{"compound": "SnSi₃", "space_group": "P4̄m2, no. 115", "system": "Sn-site Ga (Ga_{Sn}) (site 2 of 2), 1 in 6", "method": "BEEF-vdW", "substitution energy E_sub [eV]": -0.22}